First-principles data

Ba₂Au₄ZnGaIn₂ in C222, No. 21, +2% biaxial strain in the (001) plane by HSE12s => calculated energy gap 0.00 eV
ZrRu₄Ga₃ in P4/mmm, No. 123 by hybrid DFT (HSE06) => N(E) within ~0.2 eV of EF 0.496 states/eV per atom, arithmetic mean of the Voigt and Reuss shear moduli 104.5 GPa, isotropic Young's modulus in the Voigt–Reuss–Hill (VRH) scheme 270.6 GPa, elastic stiffness constant C11 361.4 GPa, elastic stiffness constant C12 144.0 GPa, elastic stiffness constant C13 150.1 GPa
RbPtO6I in P312 by DFT (r2SCAN) => atomic volume 16.6 Å3/atom
K2Pt3Se4 in Fmmm by hybrid DFT (HSE06) => calculated lowest direct band-gap energy E_dir 2.020 eV, hole effective mass (harmonic mean over directions) 0.704 m₀
AgCd₂GaSe₄ in I4̄2m, No. 121 by DFT (LDA) => atomic volume 25.6 Å3/atom
Zn₂LaInSi in I4mm, No. 107, on the lattice of Mg2LaInSi by SCAN => N(E) within ~0.2 eV of EF 0.565 states/eV per atom
HfZn₅ in Cmmm, No. 65 by DFT (r2SCAN) => E_f -0.13 eV/atom
Ti₄Mo in I4/m, No. 87 by AM05 (remark: doubtful: it includes the strain energy of another functional's geometry) => E_f -0.03 eV/atom
Sc3Pd2Zn in P4/mmm by DFT-PBEsol => lowest Γ-point phonon frequency excluding acoustic modes (imaginary reported as negative) 87.30 cm-1, basal-plane ρe-ph at 300 K 16.76 uOhm cm, ρc (phonon-limited, 300 K) 41.27 uOhm cm, total EPC strength λ 0.358, electronic mean free path ℓ at 300 K 5.531 nm
Ru₂O₃ in C2/c, No. 15 by PBEsol+DMFT => calculated energy gap 0.00 eV
CaHgI₂ in R3̄m, No. 166, +1.5% biaxial strain in the (11-20) plane by AM05 => calculated energy gap 3.38 eV
AgCuAl3 in I4mm by MACE-MPA-0 (machine-learned potential) => lowest Γ-point phonon frequency excluding acoustic modes (imaginary reported as negative) 39.14 cm-1
Co2AgAl2 in Cm by PET-OMat-S (machine-learned potential) => atomic volume 13.6 Å3/atom
GaAl3N2P2 in Pm, +4.5% uniaxial strain along [001] by hybrid DFT (HSE06) => calculated energy gap 1.22 eV
Sc₂Co₃Ga in R3̄m, No. 166 by r²SCAN+rVV10 => atomic volume 13.7 Å3/atom
Ge2SnS2Te in P3m1 by DFT-PBEsol (remark: doubtful: it relaxed to a cell whose proportions differ from the given one's by over 8%) => electron effective mass 0.10 m₀